Compound; Symmetry; System; Functional; Remark; Harmonic mean of the directional hole effective masses [mₑ]
CsAsCl6; R-3m; -; DFT-PBEsol; doubtful; 1.679
SrCa2WN4; Pmn21; -; vdW-DF2; doubtful; 1.956
H2CdF4; C2/m; -; r2SCAN-L; -; 2.912
C12H14N4O6Hg; P-1; -; HSE06+D3(BJ); doubtful; 3.122
C6H5I2N; P212121; biaxially strained by -1% in the (010) plane; PBEsol+D3; -; 5.583
MgPb3Sn2Te6; P3m1; -; vdW-DF2; -; 0.154
Ti2Sn3S6Se4; P3m1; -; r2SCAN+D3(BJ); -; 0.210
Na2InBiBr6; R3; -; DFT-PBEsol; -; 0.651
CrTeBr; C2/m; -; DFT (LDA); doubtful: the gap is so narrow that the bands may be inverted; 0.575
BeHg2SSe2; Imm2; -; DFT-r2SCAN; doubtful: the gap is so narrow that the bands may be inverted; 0.097
Sr2ZrSnO6; Pmm2; -; DFT-PBEsol; doubtful; 1.158
YBrClI; P-1; +1% uniaxial strain along [010], other dimensions held; DFT (LDA); -; 3.487